Ti3ZnN (Cmcm), (130) surface by r2SCAN => adsorption energy of whole H2O in r2SCAN -0.98 eV